DFT results

At the DFT-r2SCAN level, cubic Na2Pd6P (100) (Fm-3m, cubic) shows a γ_surf of 1.30 J/m2.
At the DFT-r2SCAN level, tetragonal Co4Zn (211) (I4/m, tetragonal) shows a γ_surf of 2.24 J/m2.
At the DFT-PBEsol level, monoclinic Sc2Rh3Ge5 (001) (C2/c, monoclinic) shows a γ_surf of 1.01 J/m2.
According to r2SCAN+rVV10, the (100) surface of BaCu2O2 (I41/amd) has a γ_surf of 0.79 J/m2.
According to r2SCAN+rVV10, orthorhombic NaIn2Ga (011) (Pnma, orthorhombic) has a γ_surf of 0.58 J/m2.
According to DFT-r2SCAN, tetragonal BeAl2Te4 (101) (I-4, tetragonal) has a γ_surf of 0.47 J/m2.
At the r2SCAN+D4 level, rhombohedral Sb4TeSe2 (0001) (R-3m, rhombohedral) shows a γ_surf of 0.17 J/m2.
According to DFT-r2SCAN, orthorhombic Bi24Nb2O41 (101) (P222, orthorhombic) has a γ_surf of 0.59 J/m2.
According to DFT-r2SCAN, inverse perovskite Ba3SiO (100) has a γ_surf of 0.47 J/m2.
According to DFT-r2SCAN, monoclinic Sr2Ga2TaSbO10 (100) (P2/c, monoclinic) (remark: may be polar) has a γ_surf of 1.16 J/m2.
According to r2SCAN+rVV10, tetragonal Cs4O (101) (I4_1/amd, tetragonal) (remark: perhaps lowered by a distortion) has a γ_surf of 0.06 J/m2.
At the r2SCAN+rVV10 level, monoclinic niobium tetrabromide (20-1) (C2/m, monoclinic) shows a γ_surf of 0.13 J/m2.
At the DFT-r2SCAN level, the (001) surface of LiZn3Ga (P21/m) shows a γ_surf of 0.75 J/m2.
At the DFT-r2SCAN level, monoclinic Ba2SrUO6 (011) (P2_1/c, monoclinic) (remark: perhaps lowered by a distortion) shows a γ_surf of 0.92 J/m2.
According to r2SCAN+rVV10, tetragonal Ta5W4 (310) (I4/mmm, tetragonal) has a γ_surf of 3.75 J/m2.
At the DFT-r2SCAN level, hexagonal Hf5CuSb3 (21-30) (P6_3/mcm, hexagonal) shows a γ_surf of 1.39 J/m2.
At the r2SCAN+rVV10 level, the (01-12) surface of Co3Te8 (R-3) shows a γ_surf of 0.67 J/m2.
According to DFT-r2SCAN, orthorhombic Sr4Cu3Mn2O4Se4 (001) (Ibam, orthorhombic) has a γ_surf of 0.70 J/m2.
According to DFT-r2SCAN, orthorhombic NiRhB (011) (Pnma, orthorhombic) (nonmagnetic calculation) has a γ_surf of 2.44 J/m2.
At the DFT-r2SCAN level, layered perovskite Sr2MoO4 (110) shows a γ_surf of 1.10 J/m2.
At the DFT-r2SCAN level, hexagonal TbPt2Cu3 (10-10) (P6/mmm, hexagonal) shows a γ_surf of 1.69 J/m2.
According to DFT-r2SCAN, cubic Ca6HfS8 (311) (Fm-3m, cubic) has a γ_surf of 0.90 J/m2.
According to DFT-r2SCAN, orthorhombic magnesium hydroxyfluoride (100) (Pnma, orthorhombic) has a γ_surf of 0.79 J/m2.
According to DFT-r2SCAN, the (110) facet of cementite (iron carbide) (Pnma, orthorhombic) has a γ_surf of 2.26 J/m2.
According to DFT-r2SCAN, triclinic Ge7Si25 (1-10) (P1, triclinic) has a γ_surf of 1.45 J/m2.
At the DFT-r2SCAN level, the (10-11) surface of ThAl3 (P63/mmc) shows a γ_surf of 1.32 J/m2.
According to r2SCAN+rVV10, rhombohedral GeSb3Se6 (01-12) (R3, rhombohedral) has a γ_surf of 0.22 J/m2.
At the r2SCAN+rVV10 level, the (10-12) surface of 2H-CdI2 (P-3m1) shows a γ_surf of 0.23 J/m2.
According to r2SCAN+rVV10, orthorhombic SrCaSn (201) (Pnma, orthorhombic) has a γ_surf of 0.83 J/m2.
At the DFT-r2SCAN level, triclinic AgZn3GaS5 (010) (P1, triclinic) shows a γ_surf of 0.42 J/m2.
According to DFT-r2SCAN, tetragonal CaZrMn4Si4 (001) (P4/mmm, tetragonal) has a γ_surf of 1.49 J/m2.
According to DFT-r2SCAN, the (301) surface of Ti4Ga5 (I4/mmm) has a γ_surf of 1.54 J/m2.